DFT results

formula	space group	case	functional	density of states within about 0.2 eV of the Fermi level [states/eV per atom]
SiSn7	#160	-0.75% biaxial strain in the (11-20) plane	optB88-vdW	0.079